formula, space group, functional, remark, ΔE_mix vs. Fd-3m MgCu2 and Fd-3m MgAg2 [meV/atom]
AgCuMg, Imma, EAM (force field), doubtful: the cell and its end members may not have kept one structure, 9.423